Simulation summary

Task: estimate the LDA result for CoCu2Al3 in C2/m (remark: doubtful: it includes the strain energy of another functional's geometry).
Answer: alloy formation enthalpy from the Pm-3m parent compounds CoAl and CuAl -34.68 meV/atom

Task: estimate the GGA-PBEsol result for Co2CuAl3 in C2/m (remark: doubtful: the cell and its end members may not have kept one structure).
Answer: alloy formation enthalpy from the Pm-3m parent compounds CoAl and CuAl -2.564 meV/atom